Simulation summary

Within r²SCAN, Ru replacing Ni at a (101) twin boundary in NiSi (MnP-type) (1.98 solute atoms per nm²) (remark: a lower structure may exist; the solute's site lies off the boundary plane) is found to have a minimum Ru-Si distance of 2.31 angstrom, a minimum Ru-Ni distance of 2.66 angstrom, a Bader charge of the Ru solute of -1.13 e and a grain boundary expansion relative to the clean boundary, measured along the boundary normal of 0.07 angstrom. substitutional Ru on the Mo site at the (112)[1-10] symmetric tilt grain boundary of C11b MoSi2 (1.22 solute atoms per nm²) was studied in r²SCAN, where its minimum Ru-Si distance equals 2.43 angstrom, its minimum Ru-Mo distance equals 3.08 angstrom, its Bader charge of the Ru solute equals -0.74 e and its grain boundary expansion relative to the clean boundary, measured along the boundary normal equals 0.00 angstrom.